Simulation summary

According to HSE06 ΔSCF on r²SCAN+rVV10 geometries, a surface Al atom (bonded to 3 O, and to O of the adsorbate; 0.3 Å above the adsorbate-free surface's top heavy atom) beside intact adsorbed acetone on bare, unpassivated (0001) surface of the α polymorph of Al2O3 (0.73 nm⁻² coverage) (remark: its calibration, in a metal, may not carry over) has a core-level Al 2p3/2 binding energy (from the vacuum level of the adsorbate-free surface, calibrated to one measured line) of 78.41 eV.